First-principles data

Ga1 In1 O4 Zn1 [R3m], Sr substitutional on In, ordered host, 1×10²⁰ defects per cm³ in charge state -1, excluding free-carrier scattering by r²SCAN + T-matrix and Boltzmann transport (remark: this method missed its lab check on dopants that give free carriers; the defect's scattering is probably a little low; the real, disordered material conducts heat much less well) → lattice thermal conductivity perpendicular to the c axis at 300 K 25.5 W/(m K), lattice thermal conductivity along the c axis at 300 K 16.4 W/(m K)